Computed values

CaNiN in P4/mmm, compare: structure | GGA-PBE | PBE band gap 0.00 eV